Simulation summary

The N-C pair (N_O–C_O) in polar orthorhombic HfO₂ [Pca2₁, orthorhombic] (charge 0, spin 1/2, on the O site with 4 Hf at a mean 2.18 Å and the O site with 4 Hf at a mean 2.18 Å, about C1 symmetry, nucleus: Hf with 6 O at 2.03 to 2.38 Å and 1 C at 2.57 Å, 2.57 Å from the atom with the most spin) was studied in DD-PBE0 on HSE06 geometries (remark: the electron may be partly the host's own; the isotropic part lacks core polarization), where its Hf-177 isotropic HFCC equals 35.6 MHz and its dipolar ¹⁷⁷Hf hyperfine coupling constant T (A∥ = a_iso + 2T) equals 6.54 MHz. Within PBEsol on HSE06 geometries, the vacancy-Y pair (V_O–Y_Hf) in HfZrO₄ [Pc, monoclinic] (polar orthorhombic phase, Hf and Zr in alternate (001) planes, charge 0, spin 1/2, on the O site with 2 Hf and 1 Zr at a mean 2.11 Å, about C1 symmetry, nucleus: Hf with 6 O at 2.02 to 2.22 Å, 3.6 Å from the atom with the most spin) (remark: the isotropic part lacks core polarization) is found to have a Hf-177 isotropic HFCC of 57.6 MHz and a dipolar ¹⁷⁷Hf hyperfine coupling constant T (A∥ = a_iso + 2T) of 8.09 MHz. Within r2SCAN on HSE06 geometries, the Hf-Ca pair (Hf_Al–Ca_Al) in AlN (charge -1, spin 1/2, about C1 symmetry, nucleus: Hf with 5 N at 2.01 to 2.89 Å, part of the defect and with the most spin) (remark: hardly checked against measurements for such a metal; the orbital term is left out, and may be large; the isotropic part lacks core polarization) is found to have a Hf-177 isotropic HFCC of 131 MHz and a dipolar ¹⁷⁷Hf hyperfine coupling constant T (A∥ = a_iso + 2T) of 20.2 MHz.